Simulation summary

Task: estimate the TASK result for a near-interface Si dangling bond with three Si neighbours in HfO<sub>2</sub>/SiO<sub>2</sub>/Si(001) (0.7 Å into the Si from interface 4, the lower (001) face of Si against SiO2) (remark: one site in one model; shallow levels aren't counted).
Answer: thermodynamically stable charge state with the Fermi level at the Si valence band maximum 0.00 e and q(E<sub>F</sub> = E<sub>C</sub>), Si -1 e

Task: estimate the HISS result for an O vacancy near the interface of Hf0.5Zr0.5O2/SiO2 on Si(001) (3.7 Å into the amorphous Hf0.5Zr0.5O2 from interface 3, the second interface of SiO2 with Hf0.5Zr0.5O2, at a site bonded to 2 Hf + 1 Zr) (remark: one site in one model; shallow levels aren't counted; a lower structure may be missing).
Answer: thermodynamically stable charge state with the Fermi level at the Si valence band maximum 2 e and q(E<sub>F</sub> = E<sub>C</sub>), Si 0.00 e

Task: estimate the HISS result for an N atom with a dangling bond and two back bonds to Si near the boundary between nitridated SiO<sub>2</sub> and the (001) Si substrate (2.0 Å into the amorphous SiO2 from interface 2) (remark: one site in one model; shallow levels aren't counted).
Answer: thermodynamically stable charge state with the Fermi level at the Si valence band maximum 0.00 e and q(E<sub>F</sub> = E<sub>C</sub>), Si -1 e

Task: estimate the HISS result for O interstitial close to the Si(001)/Si<sub>4</sub>O<sub>5</sub>N<sub>2</sub> interface (5.0 Å into the amorphous Si4O5N2 from interface 2, bonded to 1 N + 1 Si at charge 0, bonded to 2 Si at charge -2) (remark: one site in one model; shallow levels aren't counted; its depth differs with its charge).
Answer: thermodynamically stable charge state with the Fermi level at the Si valence band maximum 0.00 e and q(E<sub>F</sub> = E<sub>C</sub>), Si -2 e